CuAlF6 in R-3 by r²SCAN+rVV10 → E_f -2.77 eV per atom
La11S8Se8 in P-4, tetragonal by r2SCAN → E_f -2.41 eV per atom
STe2Y2 in R-3m, rhombohedral by r2SCAN → E_f -1.79 eV per atom
Cu2Mo2Ni3O10 in R-3m, rhombohedral by r²SCAN+U → E_f -1.40 eV per atom
Ni2Sc3Si3 in Cmcm, orthorhombic by r2SCAN → E_f -0.90 eV per atom
B2ScW in Cmcm, orthorhombic by r2SCAN → E_f -0.51 eV per atom
Al2NiO in I-4m2, tetragonal by r2SCAN → E_f -1.46 eV per atom
As6GdIn17Se35Te in P1, triclinic by r²SCAN+rVV10 → E_f -0.55 eV per atom
orthorhombic BeSiN2 in Pna21 by BEEF-vdW → E_f -1.17 eV per atom
BeCu2SiTe4 in I-4, tetragonal by r2SCAN → E_f -0.21 eV per atom
F6Li3Tl in P21/c, monoclinic by r²SCAN+rVV10 → E_f -2.69 eV per atom
Li3InV2O8 in P4332 by r2SCAN → E_f -2.41 eV per atom